{"formula": "isolated system of one neutral strontium atom and one neutral bismuth atom", "case": "lowest potential curve found, separated-atom asymptote set to zero", "xc": "scalar-relativistic LDA", "remark": "not checked against measurements; lacks spin-orbit coupling, which matters here", "interaction energy (1.8 Å apart) [eV]": 13.66, "interaction energy (2 Å apart) [eV]": 5.863, "interaction energy (2.2 Å apart) [eV]": 1.915, "interaction energy (2.4 Å apart) [eV]": 0.034, "interaction energy (2.6 Å apart) [eV]": -1.035, "interaction energy (2.8 Å apart) [eV]": -1.534}
{"formula": "isolated system of one neutral hydrogen atom and one neutral selenium atom", "case": "lowest potential curve found, separated-atom asymptote set to zero", "xc": "scalar-relativistic PBE0", "remark": "not checked against measurements", "interaction energy (0.25 Å apart) [eV]": 439.3, "interaction energy (0.3 Å apart) [eV]": 288.1, "interaction energy (0.35 Å apart) [eV]": 199.4, "interaction energy (0.4 Å apart) [eV]": 144.0, "interaction energy (0.45 Å apart) [eV]": 107.2, "interaction energy (0.5 Å apart) [eV]": 81.20}
{"formula": "an isolated pair of neutral O and Ne atoms", "case": "lowest electronic state found, relative to the separate atoms", "xc": "scalar-relativistic Hartree-Fock", "remark": "not checked against measurements", "interaction energy (0.7 Å apart) [eV]": 67.59, "interaction energy (0.8 Å apart) [eV]": 39.47, "interaction energy (0.9 Å apart) [eV]": 24.26, "interaction energy (1 Å apart) [eV]": 15.88, "interaction energy (1.1 Å apart) [eV]": 11.11, "interaction energy (1.2 Å apart) [eV]": 8.290}
{"formula": "an isolated pair of neutral Co and Pt atoms", "case": "lowest electronic state found, relative to the separate atoms", "xc": "scalar-relativistic r²SCAN", "remark": "not checked against measurements; r2SCAN's free Co atom has a configuration that isn't the lowest in CCSD(T); lacks spin-orbit coupling, which matters here", "interaction energy (1 Å apart) [eV]": 147.3, "interaction energy (1.1 Å apart) [eV]": 89.28, "interaction energy (1.2 Å apart) [eV]": 54.09, "interaction energy (1.3 Å apart) [eV]": 32.24, "interaction energy (1.4 Å apart) [eV]": 18.60, "interaction energy (1.5 Å apart) [eV]": 10.06}
{"formula": "isolated system of one neutral neon atom and one neutral hafnium atom", "case": "lowest potential curve found, separated-atom asymptote set to zero", "xc": "scalar-relativistic PBE0", "remark": "not checked against measurements", "interaction energy (0.6 Å apart) [eV]": 570.0, "interaction energy (0.7 Å apart) [eV]": 322.4}
{"formula": "isolated system of one neutral barium atom and one neutral lutetium atom", "case": "lowest potential curve found, separated-atom asymptote set to zero", "xc": "scalar-relativistic MP2", "remark": "not checked against measurements", "interaction energy (1.2 Å apart) [eV]": 131.1, "interaction energy (1.3 Å apart) [eV]": 88.73, "interaction energy (1.4 Å apart) [eV]": 60.26, "interaction energy (1.5 Å apart) [eV]": 41.32, "interaction energy (1.6 Å apart) [eV]": 28.61, "interaction energy (1.8 Å apart) [eV]": 13.81}
{"formula": "isolated system of one neutral bromine atom and one neutral barium atom", "case": "lowest potential curve found, separated-atom asymptote set to zero", "xc": "scalar-relativistic r²SCAN", "remark": "not checked against measurements", "interaction energy (0.7 Å apart) [eV]": 953.1, "interaction energy (0.8 Å apart) [eV]": 578.3, "interaction energy (0.9 Å apart) [eV]": 367.5, "interaction energy (1 Å apart) [eV]": 244.6, "interaction energy (1.1 Å apart) [eV]": 167.6, "interaction energy (1.2 Å apart) [eV]": 116.0}
{"formula": "isolated system of one neutral vanadium atom and one neutral lanthanum atom", "case": "lowest potential curve found, separated-atom asymptote set to zero", "xc": "scalar-relativistic ωB97M-V", "remark": "not checked against measurements", "interaction energy (0.3 Å apart) [eV]": 8104.4, "interaction energy (0.35 Å apart) [eV]": 5472.9, "interaction energy (0.4 Å apart) [eV]": 3858.3, "interaction energy (0.45 Å apart) [eV]": 2776.5, "interaction energy (0.5 Å apart) [eV]": 1995.2, "interaction energy (0.6 Å apart) [eV]": 1072.5}
{"formula": "isolated system of one neutral aluminum atom and one neutral thallium atom", "case": "lowest potential curve found, separated-atom asymptote set to zero", "xc": "scalar-relativistic MP2", "remark": "not checked against measurements", "interaction energy (0.6 Å apart) [eV]": 872.8, "interaction energy (0.7 Å apart) [eV]": 525.5, "interaction energy (0.8 Å apart) [eV]": 332.7, "interaction energy (0.9 Å apart) [eV]": 212.2}
{"formula": "isolated system of one neutral sodium atom and one neutral tantalum atom", "case": "lowest potential curve found, separated-atom asymptote set to zero", "xc": "scalar-relativistic MP2", "remark": "not checked against measurements; lacks spin-orbit coupling, which matters here; less sure, as one determinant describes the pair poorly", "interaction energy (1.5 Å apart) [eV]": 12.37, "interaction energy (1.6 Å apart) [eV]": 8.594, "interaction energy (1.8 Å apart) [eV]": 4.453, "interaction energy (2.2 Å apart) [eV]": 0.997}
{"formula": "an isolated pair of neutral Mg and Y atoms", "case": "lowest electronic state found, relative to the separate atoms", "xc": "scalar-relativistic r²SCAN", "remark": "not checked against measurements", "interaction energy (0.2 Å apart) [eV]": 8859.4, "interaction energy (0.25 Å apart) [eV]": 5512.5, "interaction energy (0.3 Å apart) [eV]": 3593.7, "interaction energy (0.35 Å apart) [eV]": 2456.4, "interaction energy (0.4 Å apart) [eV]": 1754.3, "interaction energy (0.45 Å apart) [eV]": 1296.8}
{"formula": "isolated system of one neutral nickel atom and one neutral zinc atom", "case": "lowest potential curve found, separated-atom asymptote set to zero", "xc": "scalar-relativistic LDA", "remark": "not checked against measurements", "interaction energy (2 Å apart) [eV]": -1.063, "interaction energy (2.2 Å apart) [eV]": -1.199}
{"formula": "an isolated pair of neutral Be and Zr atoms", "case": "lowest electronic state found, relative to the separate atoms", "xc": "scalar-relativistic CCSD(T)", "remark": "not checked against measurements", "interaction energy (1.4 Å apart) [eV]": 6.364, "interaction energy (1.5 Å apart) [eV]": 4.465, "interaction energy (1.6 Å apart) [eV]": 3.135, "interaction energy (1.8 Å apart) [eV]": 1.476, "interaction energy (2 Å apart) [eV]": 0.547, "interaction energy (2.2 Å apart) [eV]": -0.035}
{"formula": "an isolated pair of neutral Xe and Au atoms", "case": "lowest electronic state found, relative to the separate atoms", "xc": "scalar-relativistic LDA", "remark": "not checked against measurements", "interaction energy (1.5 Å apart) [eV]": 39.05, "interaction energy (1.6 Å apart) [eV]": 25.29, "interaction energy (1.8 Å apart) [eV]": 10.20, "interaction energy (2 Å apart) [eV]": 3.664, "interaction energy (2.2 Å apart) [eV]": 0.955, "interaction energy (2.4 Å apart) [eV]": -0.075}
{"formula": "isolated system of one neutral chromium atom and one neutral palladium atom", "case": "lowest potential curve found, separated-atom asymptote set to zero", "xc": "scalar-relativistic ωB97M-V", "remark": "not checked against measurements", "interaction energy (2 Å apart) [eV]": -0.235, "interaction energy (2.2 Å apart) [eV]": -0.797}
{"formula": "an isolated pair of neutral Cr and Bi atoms", "case": "lowest electronic state found, relative to the separate atoms", "xc": "scalar-relativistic LDA", "remark": "not checked against measurements; lacks spin-orbit coupling, which matters here", "interaction energy (1.8 Å apart) [eV]": 4.525, "interaction energy (2 Å apart) [eV]": -0.004, "interaction energy (2.2 Å apart) [eV]": -1.797, "interaction energy (2.4 Å apart) [eV]": -2.343}
{"formula": "isolated system of one neutral lithium atom and one neutral potassium atom", "case": "lowest potential curve found, separated-atom asymptote set to zero", "xc": "scalar-relativistic CCSD(T)", "remark": "not checked against measurements", "interaction energy (0.6 Å apart) [eV]": 117.7, "interaction energy (0.7 Å apart) [eV]": 78.98, "interaction energy (0.8 Å apart) [eV]": 55.04, "interaction energy (0.9 Å apart) [eV]": 38.34, "interaction energy (1 Å apart) [eV]": 26.40, "interaction energy (1.1 Å apart) [eV]": 18.07}
{"formula": "isolated system of one neutral iron atom and one neutral arsenic atom", "case": "lowest potential curve found, separated-atom asymptote set to zero", "xc": "scalar-relativistic ωB97M-V", "remark": "not checked against measurements", "interaction energy (2 Å apart) [eV]": -0.966}
{"formula": "isolated system of one neutral iron atom and one neutral rubidium atom", "case": "lowest potential curve found, separated-atom asymptote set to zero", "xc": "scalar-relativistic MP2", "remark": "not checked against measurements", "interaction energy (0.8 Å apart) [eV]": 301.8, "interaction energy (0.9 Å apart) [eV]": 177.8, "interaction energy (1 Å apart) [eV]": 109.1, "interaction energy (1.1 Å apart) [eV]": 67.72, "interaction energy (1.2 Å apart) [eV]": 42.37, "interaction energy (1.8 Å apart) [eV]": 3.086}
{"formula": "pair of neutral Hf atoms in vacuum", "case": "lowest potential curve found, separated-atom asymptote set to zero", "xc": "scalar-relativistic ωB97M-V", "remark": "not checked against measurements", "interaction energy (0.9 Å apart) [eV]": 431.8, "interaction energy (1 Å apart) [eV]": 256.4}
{"formula": "isolated system of one neutral rubidium atom and one neutral palladium atom", "case": "lowest potential curve found, separated-atom asymptote set to zero", "xc": "scalar-relativistic PBE0", "remark": "not checked against measurements", "interaction energy (0.3 Å apart) [eV]": 10234.2, "interaction energy (0.35 Å apart) [eV]": 6929.4, "interaction energy (0.4 Å apart) [eV]": 4925.9, "interaction energy (0.45 Å apart) [eV]": 3467.3, "interaction energy (0.5 Å apart) [eV]": 2489.8, "interaction energy (0.6 Å apart) [eV]": 1395.7}
{"formula": "isolated system of one neutral aluminum atom and one neutral lanthanum atom", "case": "lowest potential curve found, separated-atom asymptote set to zero", "xc": "scalar-relativistic LDA", "remark": "not checked against measurements", "interaction energy (1.2 Å apart) [eV]": 65.83, "interaction energy (1.3 Å apart) [eV]": 44.88, "interaction energy (1.4 Å apart) [eV]": 29.89, "interaction energy (1.5 Å apart) [eV]": 19.53, "interaction energy (1.6 Å apart) [eV]": 12.48, "interaction energy (1.8 Å apart) [eV]": 4.453}
{"formula": "an isolated pair of neutral H and Ru atoms", "case": "lowest electronic state found, relative to the separate atoms", "xc": "scalar-relativistic ωB97M-V", "remark": "not checked against measurements", "interaction energy (1.2 Å apart) [eV]": -0.734, "interaction energy (1.3 Å apart) [eV]": -1.834}
{"formula": "an isolated pair of neutral Ba and Os atoms", "case": "lowest electronic state found, relative to the separate atoms", "xc": "scalar-relativistic r²SCAN", "remark": "not checked against measurements; lacks spin-orbit coupling, which matters here", "interaction energy (2 Å apart) [eV]": -1.154, "interaction energy (2.2 Å apart) [eV]": -2.698}